beta-ditantalum nitride, Ru incorporated on the Ta sublattice (Ru_Ta), 1-in-18 replacement by r2SCAN+SOC => electronic density of states near the Fermi level (within about 0.4 eV) 0.397 states/eV per atom
Sn₂Te₃ [R-3m, #166] by HISS => electronic density of states near the Fermi level (within about 0.4 eV) 0.367 states/eV per atom
ZrMo2N3 [P63/mcm], B substituting for N, 5.56% B by HISS (remark: doubtful: the cell isn't fully relaxed) => electronic density of states near the Fermi level (within about 0.4 eV) 0.307 states/eV per atom
AcO₆OsRb₂ [Fm-3m, #225], Sr incorporated on the Rb sublattice (Sr_Rb), 1-in-8 replacement by DFT-HSE06 => electronic density of states near the Fermi level (within about 0.4 eV) 0.475 states/eV per atom
Ti4MnAu3 [P4/mmm], Zr substituting for Ti (13-fold site), 12.5% Zr by r2SCAN+rVV10 => electronic density of states near the Fermi level (within about 0.4 eV) 0.722 states/eV per atom, spin polarisation in the vicinity of the Fermi level 9.36 %, largest local magnetic moment (spin contribution) 0.815 μ_B
In₂MgNiRh₄ [P4/mmm, #123], neutral vacant Rh site (Vac_Rh), simulation box of 32 atoms by DFT-PBEsol => electronic density of states near the Fermi level (within about 0.4 eV) 0.785 states/eV per atom, spin polarisation in the vicinity of the Fermi level -28.84 %, M_tot per cell 6.144 μ_B, largest local magnetic moment (spin contribution) 0.803 μ_B
Zr3CN2 [P-6m2] by DFT-PBEsol => electronic density of states near the Fermi level (within about 0.4 eV) 0.260 states/eV per atom
Sb₃SeZr₅ [P6₃/mcm, #193], As incorporated on the Sb sublattice (As_Sb), 1-in-12 replacement by DFT-HSE06 => electronic density of states near the Fermi level (within about 0.4 eV) 0.467 states/eV per atom